First-principles data

Q: What does HISS give for InBi [P4/nmm]?
A: The average DOS within approximately ±0.4 eV of the Fermi level is 0.265 states/eV per atom.

Q: What does DFT-PBEsol give for an Al_Co center in lanthanum cobalt silicide La2Co2Si [R-3m] (substitution level 1/14)?
A: The average DOS within approximately ±0.4 eV of the Fermi level is 1.029 states/eV per atom.

Task: estimate the DFT-PBEsol result for a neutral V_In center (site 1 of 4) in intermetallic RhIn5 [Pmma] (24-atom supercell).
Answer: average DOS within approximately ±0.4 eV of the Fermi level 0.435 states/eV per atom

Task: estimate the optPBE-vdW result for a Pb_Mg center in magnesium lanthanum nickel arsenide MgLaNi2As2 [C2/m] (substitution level 1/4).
Answer: average DOS within approximately ±0.4 eV of the Fermi level 0.547 states/eV per atom

Task: estimate the HISS result for a Hf_Nb center in intermetallic NbCo4Ni [F-43m] (substitution level 1/4).
Answer: average DOS within approximately ±0.4 eV of the Fermi level 0.309 states/eV per atom, spin polarisation of the electronic states near the Fermi level 4.40 % and largest local magnetic moment (spin contribution) 1.891 Bohr magnetons

Task: estimate the DFT-HSE06 result for Ca substituting for Y (next to 6 Zn) in YZnSn [P63/mmc] (1 in 12).
Answer: average DOS within approximately ±0.4 eV of the Fermi level 0.122 states/eV per atom

Q: What does MS-B86bl give for the titanium iron phosphide TiFeP [P-62m]?
A: The average DOS within approximately ±0.4 eV of the Fermi level is 0.640 states/eV per atom.

Task: estimate the DFT-r2SCAN result for a neutral V_Ga center in platinum gallium germanide Pt6GaGe [I-42m] (32-atom supercell).
Answer: average DOS within approximately ±0.4 eV of the Fermi level 0.560 states/eV per atom